Computed values

formula, case, method, remark, result
β-Si3N4(0001) with 6.0 NH2 and 6.0 NH per nm², "band of the Si-N stretch of NH2 bonded to Si (2 modes per cell) at the reacting site after the step N-H* + SiPh(OMe)3 → N-SiPh(OMe)2* + MeOH, 1.5 nm² cell", DFT (PBEsol), such values missed their lab check in r2SCAN+rVV10; the product may have lower forms, mean harmonic wavenumber weighted by IR intensity 829 cm-1
wurtzite (B4) ZnO with a bare (101̄0) surface, "Cl atom (bonded to 2 Zn of the surface) of reacted MoO2Cl2 (split into ClMoO2 (on O and Zn) and Cl (on Zn)), 0.75 nm⁻² coverage", PBEsol ΔSCF on r²SCAN+rVV10 geometries, not checked against measurements; other products may be lower, Cl 2p3/2 core-level shift (CLS) from the line of Cl bound to Mo in gas-phase MoO₂Cl₂ -2.92 eV
the product complex of the gas-phase ligand exchange MoH3Cl2 + AlH3 → MoH4Cl + AlH2Cl, doublet, r²SCAN-D4//ωB97X-D3(BJ), not checked against measurements, enthalpy relative to the separated reactants at 298 K -194.8 kJ mol⁻¹
near-interface O vacancy in HfSiO₄/Si(001), "0.7 Å deep in amorphous HfSiO₄, measured from interface 2, the lower (001) face of Si, at a site with 2 Hf and 1 Si nearest neighbours", HSE06 hybrid DFT, one site in one model; shallow levels aren't counted; a lower structure may be missing, energetically favored charge state with E_F at the VBM of silicon 2 e; charge state of lowest formation energy at the Si conduction band minimum 0.00 e
Mg substituting for Ir at the Σ5 (310)[001] symmetric tilt grain boundary in IrAl with the CsCl structure, Γ = 1/0.85 atoms/nm², r2SCAN meta-GGA, not checked against measurements, solute segregation energy to the energetically preferred site from a substitutional site in bulk IrAl (negative if bound) -1.05 eV
"clean (2×2) adatom-reconstructed Si(111) surface, with rest atoms, after uptake of 11.7 I atoms/nm²", "reaction I(g) → I(surface), 1.53 nm² surface cell", HSE06//r²SCAN+rVV10, "r2SCAN+rVV10 missed its lab check on metals; a rebuilt layer, which a real surface needn't reach", "avg. reaction energy, zero to current coverage -1.94 eV"
yttrium aluminum garnet (Y₃Al₅O₁₂), "Y-site P, best-case growth conditions for incorporation, μ_P = 0 eV and μ_Y = -4.25 eV with the elemental standard states as zero", r²SCAN with HSE06 band edges, not checked against measurements, defect formation energy of the -1 charge state for E_F at the valence band edge 9.55 eV; defect formation energy of the -2 charge state for E_F at the valence band edge 14.37 eV
one zinc atom on free-standing monolayer 1H-MoSe₂ with oxygen in place of one selenium of the upper face, -, RPBE on r²SCAN+rVV10 geometries, not checked against measurements, "energy barrier for penetration through the sheet from above, measured from the landing site 4.07 eV; through-layer migration barrier for an atom landing on the lower face, relative to its landing site 4.14 eV"